DFT results

## PdSe2 (Pa-3), neutral Pd vacancy, 24-atom cell
r2SCAN results
avg. 1NN radial relaxation around the defect (+ outward, − inward): 0.047 Å
maximum atomic displacement in the host lattice: 0.066 Å

## CuS2Zn (P-4m2), neutral vacant Zn site (Va_Zn), 32-atom host supercell
r2SCAN results
avg. 1NN radial relaxation around the defect (+ outward, − inward): -0.057 Å
maximum atomic displacement in the host lattice: 0.087 Å

## HfN3Ti2 (P-3m1), neutral vacant Ti site (Va_Ti) (site 3 of 3), 48-atom host supercell
PBEsol results
avg. 1NN radial relaxation around the defect (+ outward, − inward): 0.074 Å
maximum atomic displacement in the host lattice: 0.089 Å

## InN2Sc (R-3m), neutral vacant Sc site (Va_Sc), 28-atom host supercell
PBEsol results
avg. 1NN radial relaxation around the defect (+ outward, − inward): 0.172 Å
maximum atomic displacement in the host lattice: 0.172 Å

## Cd2SeTe (P-4m2), neutral vacant Te site (Va_Te), 32-atom host supercell
PBE results
avg. 1NN radial relaxation around the defect (+ outward, − inward): -0.116 Å
maximum atomic displacement in the host lattice: 0.849 Å

## 6R-tantalum disulphide (R3m), neutral vacant S site (Va_S) (site 2 of 4), 24-atom host supercell
r²SCAN+rVV10 results
avg. 1NN radial relaxation around the defect (+ outward, − inward): 0.187 Å
maximum atomic displacement in the host lattice: 0.469 Å

## MgZnO2 (R-3m), neutral Mg vacancy, under -1.5% of biaxial strain in the (0001) plane ({111} on the underlying cubic axes), 28-atom cell
PBEsol results
avg. 1NN radial relaxation around the defect (+ outward, − inward): 0.169 Å
maximum atomic displacement in the host lattice: 0.174 Å

## CaNiP2Zn (I-4m2), neutral vacant P site (Va_P), 25-atom host supercell
PBEsol results
avg. 1NN radial relaxation around the defect (+ outward, − inward): -0.216 Å
maximum atomic displacement in the host lattice: 0.720 Å

## NbMoSe4 (P-6m2), neutral Mo-on-Nb antisite, 24-atom cell
r²SCAN+D3(BJ) results
avg. 1NN radial relaxation around the defect (+ outward, − inward): -0.039 Å
maximum atomic displacement in the host lattice: 0.082 Å

## SnGeO4 (P2/c), neutral Sn vacancy, 24-atom cell
r2SCAN results
avg. 1NN radial relaxation around the defect (+ outward, − inward): 0.025 Å
maximum atomic displacement in the host lattice: 0.186 Å

## GeN4Si2 (Imma), neutral vacant N site (Va_N) (next to 2 Ge and 2 Si), 28-atom host supercell
PBE results
avg. 1NN radial relaxation around the defect (+ outward, − inward): 0.004 Å
maximum atomic displacement in the host lattice: 0.150 Å

## B1 cadmium(II) selenide, neutral vacant Cd site (Va_Cd), 32-atom host supercell
PBE results
avg. 1NN radial relaxation around the defect (+ outward, − inward): 0.145 Å
maximum atomic displacement in the host lattice: 0.200 Å